DFT results

a-InGaZnO₄ at a low density of 5.53 g/cm³, O atom (bonded to 2 In and 2 Ga; 3.37 Å from the defect) at an O vacancy (charge +2; the missing O was bonded to 2 In and 1 Ga; nearest metals In at 2.4 Å, In at 2.5 Å, Ga at 2.9 Å, Ga at 3.0 Å and Zn at 3.1 Å); LAK on r2SCAN geometries (remark: such values missed their lab check; a learned potential made the glass); oxygen-17 quadrupolar coupling C_Q: 3.05 MHz